When TaNb₅C₆ [R32] (ε_biax = -1% in the (0001) plane) is calculated with r2SCAN, the density of states within about 0.4 eV of the Fermi level is 0.399 states/eV per atom, the energy relative to the unstrained cell is 4.683 meV/atom and the mean in-plane stress, positive in tension is -5.748 GPa.
When PdIn3 [Pmmn] is calculated with r2SCAN, the energy of formation is -0.3 eV per atom.
When C15 LaFe₂ is calculated with HSE06, the volume is 19 Å³ per atom.
When ScAgS₂O₈ [C2/m] is calculated with r2SCAN, the volume is 14 Å³ per atom.